Simulation summary

compound, space group, case, theory, remark, hole mass (harmonic mean over directions) [m_e]
ordered Rb0.5Na2.5As, "Immm, #71", -, TASK, doubtful, 0.630
ZnLi2SiSeSTe2, "P1, #1", -, PBEsol, doubtful, 0.818
AgCuK4Cs6Sb4, "P2/m, #10", -, PBEsol, doubtful, 1.220
Pt2HfS6, "R-3, #148", "nanosheet, layer number N = 1", vdW-DF3-opt1, -, 2.599
Au2SrSiSe4, "I222, #23", -, PBEsol+D3, -, 0.491
SnIn2MgO6, "R3, #146", -, OFR2, doubtful, 1.784
ordered Ga2Se1.5Te1.5, "Cm, #8", -, r2SCAN, doubtful, 0.895
SnSi3O8, P3, -, r2SCAN-L, doubtful, 2.455